Computed values

[r²SCAN+rVV10 with HSE06 band edges] cubic Ag1 Ba2 Sb1 (Fm-3m), N at the Sb position, Δμ at the growth limit of lowest defect ΔHf: defect formation energy E^f for a mid-gap Fermi level = 2.18 eV
[r²SCAN with HSE06 band edges] Ba3CaSi2 (Ibam), La on Ca's site (remark: further charges may be stable): E(0/+) - E_VBM = 0.34 eV, E_CBM - E(0/+) = 0.00 eV